First-principles data

[r2SCAN+rVV10] Cu3 Hf1 Te4 (P-43m): formation energy = -0.38 eV per atom
[HSE06 hybrid DFT] As4 Be1 Ge2 Mg1 (I-4): formation energy = -0.25 eV per atom